r²SCAN run on Ag2TiI6O18 [R-3] finished: Pugh's ductility index (B/G) = 2.17, longitudinal acoustic velocity = 3.22 km/s, transverse speed of sound = 1.72 km/s, average sound velocity = 1.92 km/s, Debye temperature TD = 235 K, minimal lattice thermal conductivity (k_min) = 0.63 W/(m K)
r²SCAN run on orthorhombic Ce3Ag4Ge4 [Immm, no. 71] finished: smallest germanium–germanium separation d_min = 2.55 angstrom, closest Ag–Ge contact distance = 2.64 angstrom, closest Ce–Ag contact distance = 3.18 angstrom, closest Ce–Ge contact distance = 3.19 angstrom
r²SCAN run on tetragonal Sc8Ta [I4/mmm, no. 139] finished: volume per atom = 23.9 Å³/atom
r²SCAN+U run on monoclinic BaMn2O(PO4)2 [C2, no. 5] finished: effective valence band density of states (300 K) = 4.3e+20 per cm³, E(VB) − E(VB−1) in the spin channel of the valence-band maximum = 0.28 eV, magnitude of the VBM offset between spin channels = 0.87 eV
r²SCAN run on orthorhombic NpPN [Cmcm, no. 63] finished: formation enthalpy = -1.23 eV atom⁻¹
r²SCAN run on RuPd3As2 [Ibam] finished: C44 = 6.9 GPa, C55 = 30.0 GPa, C66 = 18.5 GPa
r²SCAN run on Hf2AlSi3 [Amm2] finished: imaginary part of the interband dielectric function at 0.5 eV = 34, imaginary part of the interband dielectric function at 0.75 eV = 29, imaginary part of the interband dielectric function at 1 eV = 29, imaginary part of the interband dielectric function at 1.25 eV = 27, imaginary part of the interband dielectric function at 1.5 eV = 24, imaginary part of the interband dielectric function at 2 eV = 20
r²SCAN+rVV10 run on orthorhombic MgTlSb [Pnma, no. 62] finished: formation enthalpy = -0.31 eV atom⁻¹
r²SCAN+rVV10 run on Y4Bi2AsP [P2/m] finished: R(450 nm) = 38 %, R(550 nm) = 33 %, R(633 nm) = 34 %, R(650 nm) = 35 %
r²SCAN run on Mn2IrS4 [P4122] finished: formation enthalpy = -0.81 eV atom⁻¹
r²SCAN run on rhombohedral Hf2CS [R3m, no. 160] finished: bulk modulus B0 = 184 GPa
r²SCAN+U run on triclinic Nd2Co(SO4)2(TeO3)2 [P-1, no. 2] finished: mean atomic spin moment of cobalt including its induced spin density = 3 μ_B